Simulation summary

A silver-for-copper substitution (AgCu) in AlCu [R3̄m, #166] (on 1 of 16 sublattice sites) was studied in LDA, where its substitution energy equals 0.21 eV.